Compound & System & Theory & Remark & Result \\
\hline
amorphous InGaZnO$_{4}$ & O atom (bonded to 1 Ga and 3 Zn; to 1 Ga and 2 Zn without the defect; 3.44 Å from the defect) at interstitial H (charge -1; as a hydroxyl; nearest metals Zn at 2.4 Å, Zn at 2.5 Å, Zn at 2.6 Å, In at 2.6 Å and Ga at 2.8 Å) & HSE06 on r²SCAN geometries & such values missed their lab check; a learned potential made the glass; it may ionize in a larger cell; metals trap two of the electrons, and in HSE06 such forms are almost never as stable as charge +1 & C_Q (e²qQ/h) of ¹⁷O -3.93 MHz \\
amorphous indium gallium zinc oxide with an atomic ratio of In:Ga:Zn = 1:1:4 & O atom (bonded to 2 In and 1 Ga; 3.33 Å from the defect) at interstitial H (charge -1; as a hydroxyl; nearest metals Zn at 2.3 Å, In at 2.6 Å, Ga at 2.7 Å, In at 2.8 Å and Ga at 2.8 Å) & DFT (r2SCAN) & such values missed their lab check; a learned potential made the glass; it may ionize in a larger cell; metals trap two of the electrons, and in HSE06 such forms are almost never as stable as charge +1 & C_Q (e²qQ/h) of ¹⁷O 3.08 MHz; η (EFG) 0.56 \\
a-InGaO (In:Ga = 2:1) & O atom (bonded to 2 In and 1 Ga; 2.06 Å from the defect) at an O vacancy holding two H (charge +2; as one H on metal and a hydroxyl; the missing O was bonded to 3 In and 1 Ga; nearest metals In at 2.1 Å, Ga at 2.1 Å, In at 2.4 Å, In at 2.6 Å and In at 3.3 Å) & LAK on r²SCAN geometries & such values missed their lab check; a learned potential made the glass & C_Q (e²qQ/h) of ¹⁷O 4.97 MHz \\
amorphous Ga$_{2}$O$_{3}$ & O atom (bonded to 4 Ga; 2.47 Å from the defect) at an O vacancy holding one H (charge -1; as H on metal; the missing O was bonded to 3 Ga; nearest metals Ga at 1.3 Å, Ga at 1.6 Å, Ga at 2.6 Å, Ga at 3.5 Å and Ga at 3.5 Å) & LAK on r²SCAN geometries & such values missed their lab check; a learned potential made the glass; metals trap two of the electrons, and in HSE06 such forms are almost never as stable as charge +1 & C_Q (e²qQ/h) of ¹⁷O -1.70 MHz \\
a-InGaO (In:Ga = 1:2) & O atom (bonded to 3 Ga; 2.53 Å from the defect) at interstitial H (charge +1; as a hydroxyl; nearest metals Ga at 2.5 Å, Ga at 2.5 Å, Ga at 2.7 Å, Ga at 3.3 Å and Ga at 3.5 Å) & LAK on r²SCAN geometries & such values missed their lab check; a learned potential made the glass & C_Q (e²qQ/h) of ¹⁷O 5.59 MHz \\
amorphous indium gallium zinc oxide with an atomic ratio of In:Ga:Zn = 4:2:3 & O atom (bonded to 2 In and 1 Ga; 3.10 Å from the defect) at interstitial H (charge -1; as a hydroxyl; nearest metals Zn at 2.5 Å, Zn at 2.5 Å, In at 2.6 Å, In at 2.9 Å and In at 3.0 Å) & DFT (r2SCAN) & such values missed their lab check; a learned potential made the glass; it may ionize in a larger cell; metals trap two of the electrons, and in HSE06 such forms are almost never as stable as charge +1; the sign means little, as η is near 1 & C_Q (e²qQ/h) of ¹⁷O 3.96 MHz; η (EFG) 0.96 \\
amorphous indium gallium zinc oxide with an atomic ratio of In:Ga:Zn = 4:1:1 & O atom (bonded to 4 In; 3.22 Å from the defect) at an O vacancy (charge 0; the missing O was bonded to 3 In and 1 Zn; nearest metals Zn at 1.9 Å, In at 2.0 Å, In at 2.1 Å, In at 2.3 Å and In at 3.7 Å) & DFT (r2SCAN) & such values missed their lab check; a learned potential made the glass; it may ionize in a larger cell & C_Q (e²qQ/h) of ¹⁷O -1.15 MHz; η (EFG) 0.74 \\
amorphous indium gallium zinc oxide with an atomic ratio of In:Ga:Zn = 2:2:1 & O atom (bonded to 2 Ga and 1 Zn; 3.76 Å from the defect) at interstitial H (charge +1; as a hydroxyl; nearest metals Ga at 2.3 Å, Zn at 2.5 Å, Zn at 2.9 Å, In at 3.0 Å and In at 3.1 Å) & HSE06 on r²SCAN geometries & such values missed their lab check; a learned potential made the glass & C_Q (e²qQ/h) of ¹⁷O 5.25 MHz \\